formula, symmetry, case, theory, remark, result
VMnCsCl₆, "P312, no. 149", "(112̄0)-oriented surface, 6.3-Å-thick slab", r2SCAN+rVV10, -, maximum local spin moment 4.392 Bohr magnetons
AlSiP₃, "Pnma, no. 62", "(001)-oriented surface, 12.1-Å-thick slab", SOGGA, -, surface energy 0.86 J m⁻²
HfNiAuAl, P-3m1, -, HISS, -, density of states within about 0.2 eV of the Fermi energy 0.340 states/eV per atom
MoWS₃Se, "C2/m, no. 12", "atomically thin sheet, 1 ML", vdW-DF-cx, doubtful, IP 5.59 eV